Simulation summary

Q: What does rev-vdW-DF2 give for Ti(HCl)CpN adsorbed on N/Ti-terminated TiN(100) (remark: some starts fell apart, so it may be short-lived)?
A: The net Bader charge on the adsorbate is -0.14 e, the work function change on adsorption (one adsorbate per 1.07 nm²) is 0.16 eV and the highest harmonic wavenumber of the adsorbate is 3153 cm-1.

Q: What does r²SCAN+rVV10 give for trisilylamine adsorbed on Mo(110), with half a layer of O in threefold hollows (2×1) (coverage 0.89 per nm², intact) (remark: at best metastable, as a reacted form is lower in r2SCAN+rVV10)?
A: The net Bader charge on the adsorbate is 0.09 e and the work function change on adsorption is -0.80 eV.

Task: estimate the r²SCAN+rVV10 result for AlMe3 adsorbed on bare amorphous Al2O3 (coverage 0.90 per nm², intact) (remark: one small patch, and a learned potential made the glass; at best metastable, as a reacted form is lower in r2SCAN+rVV10).
Answer: net Bader charge on the adsorbate 0.05 e and vacuum level shift on adsorption -0.33 eV

Task: estimate the r²SCAN+rVV10 result for adsorbed CH4 on β-Si3N4(0001) terminated with 6.0 F plus 6.0 NH per nm² (coverage 0.67 per nm², intact).
Answer: net Bader charge on the adsorbate 0.02 e and vacuum level shift on adsorption -0.07 eV

Q: What does rev-vdW-DF2 give for CH2CH2OH adsorbed on the Pt (111) facet?
A: The net Bader charge on the adsorbate is 0.07 e, the work function change on adsorption (one adsorbate per 1.29 nm²) is -0.74 eV and the highest harmonic wavenumber of the adsorbate is 3548 cm-1.

Task: estimate the r²SCAN+rVV10 result for atomic F adsorbed on bare Ge(100), with buckled dimers (p(2×2)) (coverage 0.78 per nm²).
Answer: net Bader charge on the adsorbate -0.73 e, vacuum level shift on adsorption 0.28 eV and magnitude of the adsorbate's Hirshfeld spin moment 0.00 μB

Task: estimate the rev-vdW-DF2 result for Ru(CO)2 adsorbed on the Ru (10-15) facet.
Answer: net Bader charge on the adsorbate -0.63 e, work function change on adsorption (one adsorbate per 1.35 nm²) 0.49 eV and highest harmonic wavenumber of the adsorbate 1771 cm-1

Task: estimate the r²SCAN+rVV10 result for H2O2 adsorbed on fluorinated wurtzite ZnO(10-10), with 11.9 F per nm² (coverage 0.75 per nm², intact) (remark: the surface is metastable, as it has a lower form).
Answer: net Bader charge on the adsorbate 0.01 e and vacuum level shift on adsorption -0.13 eV

Task: estimate the rev-vdW-DF2 result for SiFN(CH3)2 adsorbed on Si-terminated t-MoSi2(112) (remark: the surface itself rearranges).
Answer: net Bader charge on the adsorbate -0.42 e, work function change on adsorption (one adsorbate per 1.24 nm²) -0.56 eV and highest harmonic wavenumber of the adsorbate 3031 cm-1

Q: What does r²SCAN+rVV10 give for Si(nPr)Cl3 adsorbed on bare Co(0001) (coverage 1.19 per nm², intact) (remark: at best metastable, as a reacted form is lower in r2SCAN+rVV10)?
A: The net Bader charge on the adsorbate is -0.07 e, the work function change on adsorption is -0.74 eV and the magnitude of the adsorbate's Hirshfeld spin moment is 0.07 μB.

Q: What does rev-vdW-DF2 give for CNH on the silicon-terminated PtSi(011) surface, Miller index referred to axes b < a < c?
A: The net Bader charge on the adsorbate is -0.43 e, the work function change on adsorption (one adsorbate per 1.58 nm²) is -0.57 eV and the highest harmonic wavenumber of the adsorbate is 3486 cm-1.

Task: estimate the rev-vdW-DF2 result for CH3CC adsorbed on Al/Co-terminated CoAl(110).
Answer: net Bader charge on the adsorbate -0.96 e, work function change on adsorption (one adsorbate per 0.91 nm²) -0.51 eV and highest harmonic wavenumber of the adsorbate 3000 cm-1

Q: What does rev-vdW-DF2 give for Si-terminated NiSi2(111) slab with adsorbed cyclo[CH(SiCl)CHCHCHCH]?
A: The net Bader charge on the adsorbate is -0.97 e, the work function change on adsorption (one adsorbate per 1.15 nm²) is -0.22 eV and the highest harmonic wavenumber of the adsorbate is 3109 cm-1.

Q: What does rev-vdW-DF2 give for Ni(CH2CHCH) adsorbed on Ni-terminated δ-Ni2Si(100) (axes b < a < c)?
A: The net Bader charge on the adsorbate is -0.52 e, the work function change on adsorption (one adsorbate per 1.05 nm²) is -0.50 eV and the highest harmonic wavenumber of the adsorbate is 3078 cm-1.

Q: What does r²SCAN+rVV10 give for a freestanding WS2 monolayer with adsorbed O3 (coverage 0.72 per nm², intact)?
A: The net Bader charge on the adsorbate is -0.12 e and the vacuum level shift on adsorption is 0.15 eV.

Task: estimate the rev-vdW-DF2 result for WO(C2H5)Cl3 adsorbed on W(110) (remark: some starts fell apart, so it may be short-lived).
Answer: net Bader charge on the adsorbate -2.02 e, work function change on adsorption (one adsorbate per 1.14 nm²) 0.19 eV and highest harmonic wavenumber of the adsorbate 2997 cm-1

Q: What does rev-vdW-DF2 give for O2 adsorbed on the Rh(111) surface precovered with 2.0 × 10^14 CH2CHCH2/cm² (1.01 nm² cell)?
A: The net Bader charge on the adsorbate is -0.81 e, the work function change on adsorption is 0.23 eV and the highest harmonic wavenumber of the adsorbate is 625 cm-1.

Q: What does rev-vdW-DF2 give for Hf(NH2)Br on the Hf/N-terminated (100) surface of HfN (remark: the program warned about an electronic state)?
A: The net Bader charge on the adsorbate is -0.28 e, the work function change on adsorption (one adsorbate per 1.03 nm²) is 0.16 eV and the highest harmonic wavenumber of the adsorbate is 3397 cm-1.

Task: estimate the r²SCAN+rVV10 result for a freestanding MoS2 monolayer with adsorbed Cl2 (coverage 0.72 per nm², intact).
Answer: net Bader charge on the adsorbate -0.09 e and vacuum level shift on adsorption 0.27 eV

Q: What does rev-vdW-DF2 give for CHCHCHCHC/θ-CuAl2(001) (Al-terminated)?
A: The net Bader charge on the adsorbate is -3.86 e, the work function change on adsorption (one adsorbate per 1.46 nm²) is 0.05 eV and the highest harmonic wavenumber of the adsorbate is 3030 cm-1.

Task: estimate the rev-vdW-DF2 result for Al(N(CH3)2)3Cl* on Al-terminated RuAl(100).
Answer: net Bader charge on the adsorbate -1.25 e, work function change on adsorption (one adsorbate per 1.61 nm²) -0.05 eV and highest harmonic wavenumber of the adsorbate 3044 cm-1

Q: What does r²SCAN+rVV10 give for (1,3-cyclohexadiene)(methylcyclopentadienyl)iridium adsorbed on α-cristobalite SiO2(101) with 4.9 single silanols per nm² (coverage 0.61 per nm², intact)?
A: The net Bader charge on the adsorbate is 0.07 e and the vacuum level shift on adsorption is -0.37 eV.

Task: estimate the r²SCAN+rVV10 result for adsorption system of CH2 on hydroxylated HfO2(-111) (monoclinic phase), 2.3 terminal and 2.3 bridging OH nm^-2 (coverage 0.76 per nm², intact) (remark: at best metastable, as a reacted form is lower in r2SCAN+rVV10; a bond of the surface opens).
Answer: net Bader charge on the adsorbate -0.02 e, vacuum level shift on adsorption 0.01 eV and magnitude of the adsorbate's Hirshfeld spin moment 0.00 μB

Task: estimate the r²SCAN+rVV10 result for EtOH adsorbed on amorphous Si2N2O with 1.7 NH2, 3.4 OH and 3.4 NH per nm² (coverage 0.85 per nm², intact) (remark: one small patch, and a learned potential made the glass; the surface is metastable, as it has a lower form).
Answer: net Bader charge on the adsorbate 0.03 e and vacuum level shift on adsorption -0.21 eV

Task: estimate the rev-vdW-DF2 result for SiCl2I adsorbed on Si-terminated CoSi2(111).
Answer: net Bader charge on the adsorbate -0.19 e, work function change on adsorption (one adsorbate per 1.12 nm²) 0.42 eV and highest harmonic wavenumber of the adsorbate 474 cm-1

Task: estimate the rev-vdW-DF2 result for Cl/CoSi(100) (Co/Si termination, O precoverage 10.2 nm⁻²) (1.17 nm² cell) (remark: the surface itself rearranges; the layer rearranges into a lower form than its reference; the layer has a lower arrangement that the search missed; may include a further rebuilding of the surface).
Answer: net Bader charge on the adsorbate -0.72 e, work function change on adsorption 0.28 eV and highest harmonic wavenumber of the adsorbate 350 cm-1

Q: What does r²SCAN+rVV10 give for BMe3 adsorbed on Ir(111), with a quarter layer of O in fcc hollows (2×2) (coverage 0.98 per nm², intact)?
A: The net Bader charge on the adsorbate is 0.08 e and the work function change on adsorption is 0.19 eV.

Q: What does rev-vdW-DF2 give for CH3C(O)CCCH2 adsorbed on CsCl-type RuSi(110) with Ru/Si termination?
A: The net Bader charge on the adsorbate is -1.69 e, the work function change on adsorption (one adsorbate per 0.97 nm²) is -0.74 eV and the highest harmonic wavenumber of the adsorbate is 3054 cm-1.

Task: estimate the rev-vdW-DF2 result for adsorbed CH3C(CH)CH on ε-TaN(10-11) (N termination).
Answer: net Bader charge on the adsorbate -1.26 e, work function change on adsorption (one adsorbate per 1.12 nm²) -0.16 eV and highest harmonic wavenumber of the adsorbate 3033 cm-1

Task: estimate the rev-vdW-DF2 result for cyclo[C(CH2CH3)(SiCl2)CHCHCHCH] adsorbed on Si-terminated IrSi(011) (axes b < a < c).
Answer: net Bader charge on the adsorbate -0.89 e, work function change on adsorption (one adsorbate per 1.57 nm²) -0.27 eV and highest harmonic wavenumber of the adsorbate 3092 cm-1

Task: estimate the rev-vdW-DF2 result for cyclo[CH2CH2CH2CHCHCH]* on Ni(111).
Answer: net Bader charge on the adsorbate -0.18 e, work function change on adsorption (one adsorbate per 0.85 nm²) -1.16 eV and highest harmonic wavenumber of the adsorbate 2981 cm-1

Task: estimate the rev-vdW-DF2 result for C2H5 on Si-terminated Mo5Si3(110).
Answer: net Bader charge on the adsorbate -0.59 e, work function change on adsorption (one adsorbate per 1.01 nm²) -0.33 eV and highest harmonic wavenumber of the adsorbate 2991 cm-1